{"compound": "SiHI3(ads) on Si-terminated MoSi2(112), tetragonal phase", "method": "rev-vdW-DF2", "remark": "this method missed its lab check; a pose with a barely broken bond is lower; some starts fell apart, so it may be short-lived", "adsorption energy (negative if bound) [eV]": -0.77, "formation energy (against HI(g), SiH4(g) and H2(g)) [eV]": -2.79}
{"compound": "H2O on clean Si0.5Ge0.5(100), p(2×2) reconstruction with asymmetric (buckled) dimers", "system": "0.82 intact molecules per nm²", "method": "r2SCAN+rVV10", "remark": "this method missed its lab check; one random arrangement of the alloy", "adsorption energy (negative if bound) [eV]": -0.89}
{"compound": "AlMe3 adsorbed on amorphous SiO2 with 4.1 Si-CH3 per nm²", "system": "coverage 0.69 per nm², intact", "method": "rev-vdW-DF2//r2SCAN+rVV10", "remark": "not checked against measurements; one small patch, and a learned potential made the glass; counts from the monomer, though the vapour can be largely dimers; at best metastable, as a reacted form is lower in r2SCAN+rVV10", "adsorption energy (negative if bound) [eV]": -0.70}
{"compound": "SiMe3(OMe) adsorbed on fluorinated α-Al2O3(0001), with 15.3 bridging F per nm²", "system": "0.73 intact molecules per nm²", "method": "RPA+rSE@PBEsol//r2SCAN+rVV10", "remark": "not checked against measurements", "adsorption energy (negative if bound) [eV]": -0.35}
{"compound": "CH3CH2OH adsorbed on Mo(110)", "method": "optB88-vdW//rev-vdW-DF2", "remark": "the same calculation in rev-vdW-DF2 missed its lab check", "adsorption energy (negative if bound) [eV]": -0.96, "formation energy (against CH4(g), H2O(g) and H2(g)) [eV]": 0.69}
{"compound": "AsH3/r-SnO2(110) (clean)", "system": "0.78 intact molecules per nm²", "method": "r2SCAN+rVV10", "remark": "not checked against measurements; depends on the slab's thickness; at best metastable, as a reacted form is lower in r2SCAN+rVV10", "adsorption energy (negative if bound) [eV]": -1.13}
{"compound": "H2 adsorbed on Ru(0001) precovered with 2.5 chd per nm²", "system": "1.59 nm² cell, chd: 1,3-cyclohexadiene", "method": "r2SCAN+rVV10//rev-vdW-DF2", "remark": "the same calculation in rev-vdW-DF2 missed its lab check on clean surfaces; an adsorbed state may be short-lived", "adsorption energy (negative if bound) [eV]": -0.41}
{"compound": "Mo(NMe2)4 adsorbed on TiN(111), with a full layer of NH in the places of the next N", "system": "1.08 intact molecules per nm²", "method": "rev-vdW-DF2", "remark": "not checked against measurements; an idealized termination", "adsorption energy (negative if bound) [eV]": -0.64}
{"compound": "SiH3(NMe2) adsorbed on fluorinated monoclinic ZrO2(-111), with 18.0 F per nm²", "system": "0.75 intact molecules per nm²", "method": "r2SCAN+rVV10", "remark": "not checked against measurements; the surface is metastable, as it has a lower form; a bond of the surface opens", "adsorption energy (negative if bound) [eV]": -0.80}
{"compound": "HCOOH-adsorbed hydroxylated anatase TiO2 (001) surface, 4.7 terminal OH groups/nm²", "system": "0.78 intact molecules per nm²", "method": "rev-vdW-DF2//r2SCAN+rVV10", "remark": "not checked against measurements; the real surface's reconstruction is left out", "adsorption energy (negative if bound) [eV]": -0.80}
{"compound": "AlF adsorbed on the Al-terminated Al3Ta(110) surface", "method": "r2SCAN+rVV10//rev-vdW-DF2", "remark": "the same calculation in rev-vdW-DF2 missed its lab check", "adsorption energy (negative if bound) [eV]": -1.65, "formation energy (against Al(s), HF(g) and H2(g)) [eV]": -1.20}
{"compound": "PhSH adsorbed on bare Cu2O(111)", "system": "0.81 intact molecules per nm²", "method": "RPBE-D3//r2SCAN+rVV10", "remark": "not checked against measurements", "adsorption energy (negative if bound) [eV]": -1.87}
{"compound": "V(NMe2)4 adsorbed on bare Cu(111)", "system": "1.14 intact molecules per nm²", "method": "vdW-DF2", "remark": "the same calculation in r2SCAN+rVV10 missed its lab check", "adsorption energy (negative if bound) [eV]": -0.68}
{"compound": "SiHMe3 adsorbed on Ge(100)-(2×1), with one H on each dimer atom", "system": "0.78 intact molecules per nm²", "method": "rev-vdW-DF2//r2SCAN+rVV10", "remark": "not checked against measurements", "adsorption energy (negative if bound) [eV]": -0.30}
{"compound": "SiH3Cl adsorbed on Si(100)-(2×1) with one OH and one H per dimer, all OH on the same side of the row", "system": "0.85 intact molecules per nm²", "method": "r2SCAN+rVV10", "remark": "not checked against measurements", "adsorption energy (negative if bound) [eV]": -0.40}
{"compound": "H2O on pristine cubic (bixbyite) Y2O3(111)", "system": "0.52 intact molecules per nm²", "method": "RPA@PBEsol//r2SCAN+rVV10", "remark": "not checked against measurements; at best metastable, as a reacted form is lower in r2SCAN+rVV10", "adsorption energy (negative if bound) [eV]": -0.87}